Calculated properties

formula & system & theory & remark & initial-state Ga 1s core-level shift (CLS) from the mean Ga binding energy in the defect-free film [eV] & Ga 1s binding energy shift without final-state effects, relative to the same atom in the absence of the defect [eV] \\
\hline
InGaZnO$_{4}$ (amorphous, low density, 4.75 g/cm³) & Ga atom (bonded to 4 O; 3.36 Å from the defect) at interstitial H (charge -1; as H on metal; nearest metals Zn at 1.6 Å, In at 2.1 Å, Zn at 2.1 Å, Ga at 3.0 Å and In at 3.2 Å) & r2SCAN & not checked against measurements; a learned potential made the glass; usually not the lowest form at this charge; without the cell's charged background, about 0.2 eV higher per unit of positive charge; with the core hole its sign may differ & -0.26 & -0.13 \\
amorphous phase of In-Ga-Zn-O with 1:1:2 cation stoichiometry & Ga atom (bonded to 4 O; 3.00 Å from the defect) at an O vacancy (charge +2; the missing O was bonded to 1 In and 2 Ga; nearest metals In at 2.2 Å, Ga at 3.0 Å, Ga at 3.0 Å, Zn at 3.1 Å and Ga at 3.4 Å) & r2SCAN & not checked against measurements; a learned potential made the glass; without the cell's charged background, about 0.2 eV higher per unit of positive charge; with the core hole its sign may differ & 0.36 & 0.60 \\